Compound  Symmetry  Functional  Result
Pb2Zn2SeTe3  P-4m2  DFT (PBEsol)  lowest zone-center optical phonon frequency (negative if imaginary) -26.48 cm⁻¹; reflectance at 589 nm 41.13 %; n(589 nm) 3.943; imaginary refractive index (589 nm) 1.536; n(193 nm) 1.266; imaginary refractive index (193 nm) 1.994
Mg5HgSTe5  Pmm2  MACE-MPA-0 (machine-learned potential)  lowest zone-center optical phonon frequency (negative if imaginary) 23.87 cm⁻¹